LaSi2 (space group I4_1/amd), chlorine displaced off-center from the silicon lattice site; RPBE + defect scattering theory (remark: not checked against measurements); average residual resistivity per at.% over crystal directions, dilute limit: 28.5 μΩ cm per at.%